Simulation summary

At the r2SCAN+rVV10 level, tetragonal Li2MgHgSb2 (P-4m2, no. 115) shows a magnetic moment of 0.00 μB per atom.